DFT results

With PBEsol on rescaled r2SCAN geometries, we obtain for a freestanding (110) thin film (t = 1.09 nm) of Ir (Fm-3m) (8 atomic layers thick, top surface covered by an ordered hydrogen overlayer at 9.5 atoms nm⁻², T = 300 K, current ∥ [1-10]) (remark: not checked against measurements) a ballistic conductance per width (Fermi level shifted by -0.2 eV) of 18.9 G₀/nm, a ballistic conductance per width (Fermi level shifted by -0.1 eV) of 21.9 G₀/nm, a ballistic conductance per width (Fermi level shifted by +0.1 eV) of 21.0 G₀/nm and a ballistic conductance per width (Fermi level shifted by +0.2 eV) of 22.1 G₀/nm.
With RPBE//r2SCAN+rVV10, we obtain for the reaction Br(g) → Br(surface) on Br adsorbed on clean Cu(111), coverage 6.1 nm⁻² (0.66 nm² slab cell) (remark: r2SCAN+rVV10 missed its lab check) a mean reaction energy (from zero up to this coverage) of -2.46 eV.